CsSrBr3 (Pnma), (100) surface, 4.2 Å film | PBE+D4 | electron affinity (EA): 2.40 eV
PbCl₂, Te substitutional on Cl (Te_Cl) in a sheet, doped with 7.14% tellurium | HSE06 (remark: doubtful) | electron affinity (EA): 6.25 eV
YNbO₄ (P2₁, #4), (001) facet, 5.3 Å thin film | PBEsol | electron affinity (EA): 1.29 eV
InAs, slab model of the (101̄0) surface, thickness ~8 Å, Sb replacing the outermost As atoms | PW91 | electron affinity (EA): 4.03 eV
SrCaPBr (P4/mmm), (110) surface, 6.1 Å film | HSE06 | electron affinity (EA): 2.19 eV
SrTe₂ (Pa3̄, #205), (001) facet, 7.9 Å thin film | HSE06@PBE | electron affinity (EA): 3.27 eV
tetragonal AgI, 2D slab, 3 monolayers | PBE+D4 | electron affinity (EA): 3.94 eV
matlockite-type BiOI, 2D slab, 3 monolayers | PBE+D3(BJ) | electron affinity (EA): 4.72 eV
Sn₂SSe (Pmn2₁, #31), (100) facet, 6.2 Å thin film | PBE | electron affinity (EA): 4.31 eV
Mg₂Si (Fm3̄m, #225), (111) facet, 7.3 Å thin film | PBE | electron affinity (EA): 2.39 eV
In₂AlGaSe₂Te₂, 2D slab | SCAN | electron affinity (EA): 4.55 eV
Mg₄ZnO₅ (C2/m, #12), (100) facet, 12.9 Å thin film | SCAN | electron affinity (EA): 3.94 eV
SrAl₂Si₂ (P3̄m1, #164), (112̄0) facet, 8.4 Å thin film | PBE+D3 | electron affinity (EA): 3.21 eV
GeO₂, slab model of the (001) surface, thickness ~7 Å, Si replacing the outermost Ge atoms | PBEsol | electron affinity (EA): 7.02 eV
wurtzite AgBr (P6₃mc, #186), (112̄0) facet, 13.1 Å thin film | PBEsol | electron affinity (EA): 4.66 eV; vs expt.: AgBr (Fm-3m): electron affinity 3.5 eV
α-quartz SiO₂ (P3₁21, #152), (0001) facet, 12.9 Å thin film | PBEsol | electron affinity (EA): 4.71 eV; vs expt.: SiO2 (amorphous): electron affinity 0.9 eV (300 K, approximate)